DFT results

Formula & Symmetry & Case & Method & Defect formation enthalpy ΔH_f [eV] \\
\hline
Zr₃Ge₃N₈ & R-3m & neutral Zr vacancy (6-fold site), relative to the pure elements, supercell of 28 atoms & GGA-PBEsol & 10.95 \\